| Crystal | Symmetry | System | measured | Functional | Remark | Result |
|---|---|---|---|---|---|---|
| HfMoN | P4/nmm | - | - | DFT (r2SCAN) | - | energy of formation -1.28 eV/atom |
| MgSe5Zn4 | P3m1 | - | - | r2SCAN, at 0 K, by one route | - | spontaneous polarisation 56.8 μC/cm² |
| spinel Fe2MgO4 | - | - | formation enthalpy = -1428 kJ/mol, or -2.114 eV/atom (α, cubic) | DFT (r2SCAN) | - | energy of formation -2.00 eV/atom |
| CSi3 | P-4m2 | - | - | DFT (r2SCAN) | - | energy of formation 0.26 eV/atom |
| NbRu2Sc | Fm-3m | - | - | DFT (r2SCAN) | - | root-mean-square Fermi velocity 6.35 10⁵ m/s; plasma frequency along a 2.82 eV; plasma frequency along b 2.82 eV; plasma frequency along c 2.82 eV |
| As2Se2Te | R-3m | - | As2Se2Te (amorphous): optical gap = 1.0 eV (298 K, photon energy where absorption coefficient is about 8 cm-1, optical transmission) | hybrid DFT (HSE06) | - | computed band gap 0.59 eV |
| CaCu4P2 | P2_1/c | spin-orbit: if heavy | - | r2SCAN with the coupling to phonons | - | Sommerfeld coefficient γ in r2SCAN, with any correction for spin-orbit coupling 4.55 mJ/(mol K²) |
| Ca3ZnO4 | P63mc | - | - | hybrid DFT (HSE06) | - | computed band gap 3.71 eV |
| Ca6MnO8Zn | P4/mmm | - | - | r2SCAN+U | - | shear modulus 82 GPa; Young's modulus 202 GPa |
| BaSn2 | P-3m1 | - | - | rev-vdW-DF2 | - | energy of formation -0.66 eV/atom |
| Sb2SnTe4 | R-3m | temperature: 300 | - | r2SCAN+rVV10 | - | lattice thermal conductivity in its best direction at 300 K by the Boltzmann equation in r2SCAN 1.48 W/(m K); mean lattice thermal conductivity with one isotope of each element at 300 K by the Boltzmann equation in r2SCAN 1.19 W/(m K); share of the heat-carrying phonons' scattering that is by four-phonon collisions at 300 K by the Boltzmann equation in r2SCAN 11.9 %; free path beyond which half of the heat is carried at 300 K by the Boltzmann equation in r2SCAN 7.7 nm; rise in the lattice thermal conductivity in r2SCAN at 300 K with one isotope of each element 0.36 % |
| Sr2Sc2(B2O5)(BO3)2 | P-1 | - | - | hybrid DFT (HSE06) | - | computed least direct gap 6.56 eV |
| Li4BaPd2 | P42/mnm | - | - | DFT (r2SCAN) | - | volume 20.2 Å³/atom |
| IKO6Ti | P312 | - | - | hybrid DFT (HSE06) | without LO-TO splitting | top optical phonon 729 cm-1 |
| SbSc2Te | P6_3/mmc | - | - | r2SCAN+rVV10 | - | mean linear thermal expansion at 300 K in the full quasi-harmonic approximation by r2SCAN 12.0 10⁻⁶/K; share of the positive part of the expansion at 300 K that modes with a negative Grüneisen parameter cancel, by r2SCAN 0.00 % |
| Ag2HgGeS4 | Pc | (010) surface | - | DFT (r2SCAN) | - | surface energy 0.19 J/m2 |
| ilmenite-type MnSnO3 | R-3 | temperature: 300, mass of: Sn, mass: 47.9 | - | Boltzmann equation in r2SCAN+U, with Sn's mass set to 47.9 | without scattering by spins | lattice thermal conductivity along b at 300 K by the Boltzmann equation in r2SCAN+U, with one element's mass changed 9.87 W/(m K); lattice thermal conductivity along c at 300 K by the Boltzmann equation in r2SCAN+U, with one element's mass changed 7.30 W/(m K) |
| Mg2Nd3Sb3 | P6_3/mcm | - | - | r2SCAN+rVV10 | 4f levels left out | computed band gap 0.00 eV |
| Mg2N3Nb | P2_1/c | - | - | DFT (r2SCAN) | - | energy of formation -1.23 eV/atom |
| HfCo3Al2 | P-3m1 | - | - | DFT (r2SCAN) | - | density 8.74 g/cm³; energy above competing phases 40 meV/atom; cohesive energy 5.13 eV/atom; states at Fermi level 0.26 per eV per atom |
| Ag3Cs2P2Rb | R-3m | - | - | Boltzmann equation in r2SCAN+rVV10 | - | share of the lattice thermal conductivity that is tunnelling between modes at 300 K by the Boltzmann equation in r2SCAN 28.15 %; ratio of the best direction's lattice thermal conductivity to the worst's at 300 K by the Boltzmann equation in r2SCAN 1.18; lattice thermal conductivity in its worst direction at 300 K by the Boltzmann equation in r2SCAN 0.45 W/(m K); mean width of the phonons, as a share of their frequency, at 300 K by the Boltzmann equation in r2SCAN 6.46 %; mean lattice thermal conductivity at 300 K by the Boltzmann equation in r2SCAN 0.51 W/(m K) |
| S4SeZn5 | I-4m2 | - | - | r2SCANh | - | electronic permittivity 5.34; lowest optical vibration at Γ 63 cm⁻¹; highest vibration at Γ, with the longitudinal shift 340 cm⁻¹ |
| Ti2In | I4/mmm | - | - | DFT (r2SCAN) | - | largest atomic moment 0.66 μB; magnetisation 0.00 T; size of the spin polarisation at Fermi level 0.00 %; lead of parallel spins over the best other order -24 meV per magnetic atom |
| Na3MoO4 | Pmn21 | - | - | r2SCAN+U with independent particles and r2SCAN+U's gap, at long wavelengths | - | long-wave birefringence by independent particles 0.021; long-wave refractive index by independent particles 1.79 |
| AlCuS4Zn2 | I-4 | - | - | r2SCAN+rVV10 with independent particles and HSE06's gap, at long wavelengths | - | long-wave birefringence by independent particles 0.010; long-wave refractive index by independent particles 2.33 |
| rhombohedral BiFeO3 | - | - | - | Boltzmann equation in r2SCAN+U | - | share of the lattice thermal conductivity that is tunnelling between modes at 300 K by the Boltzmann equation in r2SCAN+U 13.80 %; mean width of the phonons, as a share of their frequency, at 300 K by the Boltzmann equation in r2SCAN+U 4.73 % |
| N4O3Si3Y2 melilite | - | - | - | DFT (r2SCAN) | - | energy of formation -2.33 eV/atom |
| InO3Y | P6_3cm | - | - | r2SCAN, from the elastic constants | - | longitudinal sound speed of a polycrystal 6.40 km/s; shear sound speed of a polycrystal 3.29 km/s; Debye temperature from the elastic constants 454 K |
| C6Nb5Ti | C2/m | - | - | phonons alone in r2SCAN, at 300 K | - | mean free path of electrons at 300 K 3.9 nm; phonon-limited resistivity at 300 K 23.96 μΩ cm |
| BaBiO(BO3) | Pnma | (101) surface | - | r2SCAN+rVV10 | - | surface energy 0.46 J/m2 |
| Bi2GaLa | P6/mmm | - | - | DFT (r2SCAN) | - | redness a* less yellowness b* 0.5 |
| Fe3GeZr2 | P6_3/mmc | - | - | DFT (r2SCAN) | - | width of the hyperbolic range of photon energy 0.00 eV; chroma C* 4; lightness L* 80; redness a* 2; yellowness b* 3; least plasma energy over polarisations 2.41 eV |